First-principles data

When Hf2 Mn3 Ta1 (space group P6$_{3}$/mmc, hexagonal) (pair: Mn Ta) is calculated with PET-OMATPES, in a cluster expansion on structures that the potential relaxed and DFT didn't (remark: not scaled to DFT), the proportion of anti-site defects at 1000 K (MLIP-based CE, DFT-scaled) is 75 % and the E$_{ord}$ (MLIP-CE, scaled to DFT) is 15 meV/atom.
We ran r2SCAN+rVV10, against HSE06's band edges on interstitial Ga in realgar (As4S4) (space group P21/c) and found that its donor energy level below the bottom of the conduction band is 1.07 eV, its acceptor energy level E$_{A}$ measured from the top of the valence band is 1.18 eV and its depth of the deepest CTL from the closest band edge is 1.07 eV.
When O3 Sn1 Zr1 (space group R-3, rhombohedral) is calculated with r2SCAN+rVV10, the E$_{form}$ is -2.71 eV atom⁻¹.
When N$_{\mathrm{i}}$ in Ba1 Ca1 Si1 (space group Pnma, orthorhombic) is calculated with the study of a defect (r2SCAN, against HSE06's band edges), the defect formation energy at mid-gap under the most favorable growth conditions is 0.98 eV and the ΔE$_{f}$ of the interstitial (E$_{F}$ at mid-gap, μ of the pure element) is -1.24 eV.